## bare Mo(110) versus amorphous Si3N4 with 4.3 NH2 and 4.3 NH per nm², initial uptake of MoCl5 after the inhibitor 1-octanethiol (100 Pa; a full layer wherever it stays), precursor at 10 Pa
transition-state theory on rev-vdW-DF2//r2SCAN+rVV10 (no better than guessing on published processes) results
remark: this method missed its lab check on sticking probabilities; first steps on ideal surfaces, not a film's selectivity; one patch of a glass that a learned potential made; the slab has a lower form; this approach missed its lab check on selectivity; uptake on Mo(110) is rough; uptake on Si3N4 may be too high
log10 of the ratio of the uptake rate on Mo(110) to that on Si3N4 at 250 °C: -27.1
log10 of the ratio of the uptake rate on Mo(110) to that on Si3N4 at 400 °C: -21.6